DFT results

crystal; space group; system; method; E_rel (reference: Cm ordering, 37% unlike pairs) [meV atom⁻¹]
ZnCd3MgS3Se2; P1; P1 ordering, 45% unlike pairs; r2SCAN meta-GGA; -7.889